RPBE gives a neutral F interstitial in InAl5As6 in P-3m1 (36-atom cell, from the pure elements) (remark: doubtful: it includes the strain energy of another functional's geometry) a defect formation energy of -2.15 eV.
PBEsol gives the 4H-SiC (10$\bar{1}$0) surface in P6$_{3}$mc (8.0 Å slab, dangling bonds saturated with H) an electron affinity of 2.38 eV.
PBE+D3(BJ) gives a two-dimensional crystal of monoclinic ordered W$_{0.5}$Mo$_{0.5}$SSe in Pm (N = 2 layers) a cleavage energy of 0.56 J/m2.
HSEsol predicts that wolframite-type ScTaO$_{4}$ in P2/c has a calculated band gap of 5.68 eV.